DFT results

1. ordered Hg₀.₂₅Mg₀.₇₅S₀.₇₅Te₀.₂₅ [R3m]: PBEsol+D3 atomic volume 25.2 Å³ per atom
2. ZrAl3-type Pd3In [I4/mmm]: DFT (PBEsol) (remark: doubtful: the average over energy may be far from the value at the Fermi level itself, and can even change the other way) near-Fermi-level density of states (DOS, window half-width ≈ 0.2 eV) 0.508 states/eV per atom